HSE06 on r²SCAN geometries predicts that substitutional Cu on the In site at the P-core 90° Shockley partial in InP (space group F-43m, No. 216) (Burgers vector 1/6⟨112⟩, line along ⟨110⟩, glide plane (111), core structure: glide set, with the double-period reconstruction, one defect per 16.7 Å of line) (remark: the same calculation in r2SCAN missed its lab check in Si; includes the potential of a charged line, which depends on the cell) has an Eb to the dislocation (q = -2, Eb > 0 attractive) of 0.98 eV and an Eb to the dislocation (q = -1, Eb > 0 attractive) of 0.78 eV.